Simulation summary

Compound & Symmetry & Method & Volume [Å³/atom] \\
\hline
wolframite-type ScTaO4 & - & r2SCAN+D3(BJ)-ATM & 11.6 \\
AuPd2Sn & Ama2 & DFT (PBE) & 17.5 \\